| Crystal | Symmetry | System | Theory | Remark | Surface energy [J m⁻²] |
|---|---|---|---|---|---|
| lithium hexafluorostannate (Li2SnF6) | P42/mnm, No. 136 | (001) facet, 18.4 Å film | PET-OMat-S+D3(BJ) (machine-learned potential) | - | 0.40 |
| La2Pd2Te(100) slab | P4/mbm, No. 127 | 3.9 Å film | r2SCAN | doubtful: it includes the strain energy of another functional's geometry | 0.95 |
| Hg3S2Se(11-20) slab | P3m1, No. 156 | 6.3 Å film | PBEsol | - | 0.25 |
| Ti3VC2P2(11-20) slab | P3m1, No. 156 | 4.7 Å film | WC | doubtful: it includes the strain energy of another functional's geometry | 2.72 |
| Y3Sb2Se(11-20) slab | P-3m1, No. 164 | 4.2 Å film | r2SCAN | - | 0.93 |
| Ru3Co3Ni2Al4(100) slab | P2/m, No. 10 | 12.1 Å film | PBEsol | - | 2.35 |
| YRuO3(001) slab | Pnma, No. 62 | 5.1 Å film | r2SCAN | - | 1.44 |
| VCr8(100) slab | I4/mmm, No. 139 | 4.2 Å film | MACE-MPA-0 (machine-learned potential) | - | 3.35 |
| La2AgSi3(11-20) slab | P-6m2, No. 187 | 8.4 Å film | HSE06 | doubtful: it includes the strain energy of another functional's geometry | 1.02 |
| LaNi2SbN(100) slab | Cmcm, No. 63 | 3.8 Å film | PBEsol | - | 1.15 |
| plutonium (Pu) | Fddd, No. 70 | (010) facet, 12.4 Å film | PBEsol | - | 2.43 |
| GaSb | R-3m | (11-20) surface, 8.7 Å film | LDA | doubtful: it includes the strain energy of another functional's geometry | 0.69 |
| VSnS4(110) slab | Imma, No. 74 | 4.9 Å film | LDA | doubtful: it includes the strain energy of another functional's geometry | 0.37 |
| CuGaSn(11-20) slab | R-3m, No. 166 | 10.7 Å film | r²SCAN+rVV10 | - | 0.90 |
| lanthanum yttrium sulfide (LaYS3) | P21/m, No. 11 | (110) facet, 10.6 Å film | PBEsol | - | 0.77 |
| ordered In0.6Ga0.4Sb(100) slab | I-4m2, No. 119 | 4.5 Å film | PBEsol | - | 0.41 |